DFT results

## Sc3RhN (Cmcm)
r2SCAN results
average Bader volume per Sc atom: 11.7 Å³
average Bader volume per Rh atom: 30.8 Å³
average Bader volume per N atom: 14.6 Å³